Copper at the germanium position in rutile germanium dioxide (P42/mnm, tetragonal) (charge +1, spin 2, about C2v symmetry, nucleus: O with 3 Ge at 1.89 to 1.90 Å, 3.43 Å from the atom with the most spin, mean of 4 alike) was studied in PBEsol on HSE06 geometries (remark: not a gapped ground state in this method), where its ¹⁷O A_iso equals -0.18 MHz, its anisotropic ¹⁷O hyperfine coupling constant b (A∥ = a + 2b) equals -1.46 MHz, its ¹⁷O quadrupole coupling constant equals 7.21 MHz and its ∫(ρ↑ − ρ↓) dV over the atom's Voronoi cell equals 0.038 electrons.
Carbon at the aluminum position adjacent to calcium at the aluminum position in corundum (alumina) (charge -1, spin 1/2, about C1 symmetry, nucleus: O with 1 C at 1.43 Å and 3 Al at 1.91 to 2.11 Å, 1.43 Å from the atom with the most spin) was studied in r²SCAN on HSE06 geometries (remark: in a test radical the isotropic part was over 25% off the all-electron value), where its ¹⁷O A_iso equals -43.2 MHz and its anisotropic ¹⁷O hyperfine coupling constant b (A∥ = a + 2b) equals -10.4 MHz.